Task: estimate the r2SCAN+SOC result for HfTiNbN3 (I4mm) (remark: doubtful: it includes the strain energy of another functional's geometry).
Answer: energy of formation -1.66 eV per atom

Task: estimate the LDA result for TaTiSi₂ (P4/mmm).
Answer: energy of formation -0.37 eV per atom